RPBE run on Ta at the interface of a Σ13 (431)[1̄11] symmetric tilt bicrystal of fcc Cu, 1.02 solute atoms/nm² (remark: the same calculation in r2SCAN missed its lab check) finished: segregation energy from its most stable site in bulk Cu (negative if bound) (most stable site) = -0.57 eV